{"formula": "Si(001)-(2×1):H surface, apart from the reacting sites", "case": "reaction GeH4(g) → GeH3* + H* (dissociative adsorption; GeH3 goes to the Ge atom and H to the Si atom) at the two atoms of one dimer (bare Si and bare Ge), 2.36 nm² surface cell", "xc": "r2SCAN+rVV10", "R(Ge-Ge) in the transition-state geometry, new bond [angstrom]": 2.96, "d(H–Si) at the TS (bond formed) [angstrom]": 1.58, "TS bond length of the Ge–H bond that is cleaved [angstrom]": 1.86, "lower limit of the transition-state imaginary frequency [cm-1]": 212}
{"formula": "Cl-terminated Ge(111)", "case": "reaction GeH2(g) + Cl* → GeH2Cl* (insertion in a surface bond) at a surface Ge atom, 1.25 nm² surface cell", "xc": "r2SCAN+rVV10", "remark": "other bonds change too; the saddle may be that of another motion", "R(Ge-Ge) in the transition-state geometry, new bond [angstrom]": 3.23, "d(Ge–Cl) at the TS (bond formed) [angstrom]": 2.62, "TS bond length of the Ge–Cl bond that is cleaved [angstrom]": 2.23, "lower limit of the transition-state imaginary frequency [cm-1]": 58}